Simulation summary

According to dielectric-dependent r2SCAN hybrid on r2SCAN geometries, the C vacancy at the C-core 90° Shockley partial in the basal plane of SiC (#186) (4H polytype, Burgers vector 1/3⟨1-100⟩, line along ⟨11-20⟩, glide plane (0001), core structure: glide set, with the single-period reconstruction, one defect per 12.3 Å of line) (remark: the same calculation in r2SCAN missed its lab check in Si; may include the metastable core's own relaxation) has a dislocation binding energy with the Fermi level at the middle of the band gap, positive if attractive, defect charge +2 in the bulk and 0 at the dislocation core of 4.19 eV. According to harmonic transition-state theory on rev-vdW-DF2, the transfer of one fluorine atom from IrF6* to the surface, leaving IrF5*, on IrAl(110) (Al/Ir-terminated, 6.8 preadsorbed CH3/nm²) (1.02 nm² of surface per periodic cell) (remark: this method missed its lab check on clean surfaces' barriers; the saddle has no imaginary mode on a rigid slab; any barrier to entering the layer is left out; may be too fast, as any rise to the separated fragments isn't counted) has a common logarithm of the reaction probability per surface collision from the gas phase at 300 °C, layer blocking not included of 0.0.